Computed values

## plumbic oxide (PbO2) (C2/m), (110) slab, 8.8 Å film
PBEsol results
ionization potential: 6.86 eV

## (010) BiOsSe surface (P21/c), 16.0 Å film
rev-vdW-DF2 results
ionization potential: 4.62 eV